{"compound": "RbBa₂Ta₃O₁₀", "space_group": "#123", "method": "hybrid DFT (HSE06)", "calculated least direct gap [eV]": 3.79}
{"compound": "CaSe₂", "space_group": "#205", "method": "DFT (PBE)", "density [g/cm³]": 3.80, "energy above competing phases [meV/atom]": 91, "cohesive energy [eV/atom]": 3.65}
{"compound": "Ti₂MnH₆", "space_group": "#225", "method": "DFT (r2SCAN)", "density [g/cm³]": 4.32, "energy above competing phases [meV/atom]": 96, "cohesive energy [eV/atom]": 3.24, "states at Fermi level [per eV per atom]": 0.39}
{"compound": "CoNi₃Si₂", "space_group": "#164", "method": "DFT (r2SCAN)", "volume [Å³/atom]": 10.6}
{"compound": "Cs2NaEuBr6", "space_group": "Fm-3m", "method": "DFT (PBE)", "net magnetic moment [μB/atom]": 0.60}
{"compound": "MnZrBr₆", "space_group": "#148", "method": "a learned potential, on a structure that the potential relaxed and DFT didn't", "volume by a learned potential, on a structure that it relaxed and DFT didn't [Å³ per atom]": 27.87, "formation energy by a learned potential, on a structure that it relaxed and DFT didn't [eV per atom]": -1.414, "energy above rivals by a learned potential, on a structure that it relaxed and DFT didn't [meV per atom]": 53}
{"compound": "RbMn₄SbTe₃", "space_group": "#63", "method": "r²SCAN+rVV10", "density [g/cm³]": 4.58, "cohesive energy [eV/atom]": 3.38}
{"compound": "rubidium niobate", "space_group": "#99", "method": "DFT (r2SCAN)", "bulk modulus [GPa]": 63}
{"compound": "Fe2O3", "space_group": "C2/m", "method": "r²SCAN+U", "density [g/cm³]": 4.82, "experiment": "Fe2O3 (R-3c): density 5.12 g/cm³ (given as specific gravity)"}
{"compound": "SrAcMnFeO₆", "space_group": "#194", "method": "r²SCAN+U", "net magnetic moment [μB/atom]": 0.00}
{"compound": "EuBe₂Ge₂", "space_group": "#129", "method": "DFT (r2SCAN)", "net magnetic moment [μB/atom]": 1.36}
{"compound": "Ni₂Te", "space_group": "#164", "system": "double counting: fixed, kelvin: 600", "method": "PBEsol+DMFT at 600 K with a fixed double counting, paramagnetic", "paramagnet's gap by DMFT [eV]": 0.0, "mass enhancement by DMFT": 1.5, "electronic heat capacity coefficient γ by DMFT, per formula unit [mJ/(mol K²)]": 6.7, "paramagnet's largest lasting local moment along one axis by DMFT [μB]": 0.1, "largest instantaneous local moment along one axis by DMFT [μB]": 0.99}
{"compound": "LaNi₄Be", "space_group": "#191", "method": "DFT (r2SCAN)", "volume [Å³/atom]": 13.4}
{"compound": "AgPt₃O₄", "space_group": "#223", "method": "DFT (r2SCAN)", "remark": "the magnetic order is undecided", "net magnetic moment [μB/atom]": 0.00}
{"compound": "BaRh₆As₄", "space_group": "#139", "method": "DFT (r2SCAN)", "density [g/cm³]": 8.82, "cohesive energy [eV/atom]": 4.91, "states at Fermi level [per eV per atom]": 0.31}
{"compound": "Ba₂CaI₃Br₃", "space_group": "#143", "method": "r²SCAN+rVV10", "volume [Å³/atom]": 35.2}